AM05 run on magnesium silver tin selenide (MgAg₂SnSe₄) [No. 121], +0.5% biaxial strain in the (100) plane finished: average volume per atom = 27.1 Å³/atom
r2SCAN run on Sr₂ScSbO₆ [No. 225] finished: average volume per atom = 13.1 Å³/atom
PBEsol run on gallium niobate (GaNbO₄) [No. 82], +1% uniaxial strain along [110] finished: calculated smallest valence-to-conduction band gap at the same k-point = 5.109 eV
HSE06 run on ordered Zn₀.₇₅Cd₀.₂₅ [No. 166] finished: calculated energy band gap = 0.00 eV